Simulation summary

| compound | space group | case | theory | total aluminum spin population [electrons] | total calcium spin population [electrons] | total nitrogen spin population [electrons] | total titanium spin population [electrons] |
|---|---|---|---|---|---|---|---|
| wurtzite AlN | P63mc | Ca_Al-Ti_Al pair, charge -1, spin 1/2, about Cs symmetry | DD-PBE0 on HSE06 geometries | 0.05 | 0.00 | 0.08 | 0.87 |